Calculated properties

With r2SCAN on HSE06 geometries, we obtain for Ca_Si in 4H-SiC in P6_3mc, hexagonal (4H polytype, charge -1, spin 1/2, on the quasi-cubic site of Si, about Cs symmetry, nucleus: Si with 4 C at 1.86 to 1.90 Å, 1.86 Å from the atom with the most spin, mean of 3 alike) a net spin on the atom (in its Voronoi cell) of 0.000 electrons.